IrNi intermetallic (No. 123) / PBEsol / bulk modulus K 310 GPa
CaAlSiN3 (No. 4) / PBEsol / bulk modulus K 175 GPa
ScLiZnAl intermetallic (No. 216) / PET-OMAD-S (machine-learned potential) / bulk modulus K 68 GPa
Fe8Co3Ni intermetallic (No. 12) / MEAM (force field) / bulk modulus K 195 GPa
ZrPdTe4 (P-3m1) / PET-OMat-S (machine-learned potential) / bulk modulus K 30 GPa
LuScCCl2 (No. 10) / SevenNet-l3i5+D3(BJ) (machine-learned potential) / bulk modulus K 38 GPa
KAuCl2 (potassium gold chloride) (No. 194) / HISS+SOC / bulk modulus K 10 GPa
ZrTa2Hf3 intermetallic (No. 123) / SevenNet-0 (machine-learned potential) / bulk modulus K 109 GPa
ZrHfCN (No. 119) / MACE-MPA-0 (machine-learned potential) / bulk modulus K 280 GPa
Ca3Ag2Ga intermetallic (No. 123) / PBEsol / bulk modulus K 42 GPa
Sn2Pb3GeTe6 (No. 1) / PBEsol / bulk modulus K 39 GPa
ZrNbAs2 (zirconium niobium arsenide) (No. 187) / PBEsol / bulk modulus K 144 GPa
YPt3Ge (yttrium platinum germanide) (No. 99) / HSE06 / bulk modulus K 136 GPa
LaAuGe2 (lanthanum gold germanide) (No. 166) / HSE12s / bulk modulus K 88 GPa
SrCa2LaNi intermetallic (No. 123) / PET-OMat-S (machine-learned potential) / bulk modulus K 25 GPa
CdZn3SSe3 (No. 8) / Stillinger-Weber (force field) / bulk modulus K 69 GPa
Hf2CN4 (No. 164) / MACE-MPA-0 (machine-learned potential) / bulk modulus K 156 GPa
MgYZn2Ga intermetallic (No. 119) / HSE06 / bulk modulus K 67 GPa
Au2In3Sb (gold indium antimonide) (No. 115) / PBEsol / bulk modulus K 74 GPa
Ti2NbN3 (I4/mmm) / PET-OMAD-S (machine-learned potential) / bulk modulus K 259 GPa
ScGa3Al2 (P-3m1) / PBEsol / bulk modulus K 81 GPa
BaSrAsBr (No. 160) / PBEsol / bulk modulus K 28 GPa
GaAl2Sb3 (P3m1) / PBEsol / bulk modulus K 53 GPa
Hf2PtSe6 (hafnium platinum selenide) (No. 164) / rVV10 / bulk modulus K 39 GPa
MgCd2Cl6 (magnesium cadmium chloride) (No. 12) / rVV10 / bulk modulus K 25 GPa
CsCl-type CsBr / PET-OMAD-S (machine-learned potential) / bulk modulus K 15 GPa [expt.: bulk modulus 16.7 GPa]
NaAsSe3 (C2/m) / PBEsol / bulk modulus K 23 GPa
SrBaTi2N4 (P4mm) / PET-OMat-S (machine-learned potential) / bulk modulus K 111 GPa
KRbNaInF6 (No. 216) / PBEsol / bulk modulus K 42 GPa
Ti3VC4 (titanium vanadium carbide) (No. 221) / PET-OMAD-S (machine-learned potential) / bulk modulus K 256 GPa
AgSn4 intermetallic (No. 68) / r2SCAN / bulk modulus K 56 GPa
In3GaPSb3 (R3m) / PBEsol / bulk modulus K 49 GPa